AgGaS2 in Pmn21, (100) surface, 7.8 Å film
functional: r2SCAN meta-GGA
calculated direct gap E_g,dir: 2.062 eV
lab value: bulk AgGaS2 (I-42d): band gap 2.6 eV

AgKC2(110) surface in P4/mmm, #123, 9.0 Å thick
functional: r2SCAN+rVV10
calculated direct gap E_g,dir: 2.640 eV

InGaTe3 in P21/c, (001) surface, 11.0 Å film
functional: HSE06 hybrid DFT
calculated direct gap E_g,dir: 1.539 eV

AlGa2InO6(11-20) surface in R-3, #148, 10.3 Å thick
functional: HSE06 hybrid DFT
calculated direct gap E_g,dir: 3.864 eV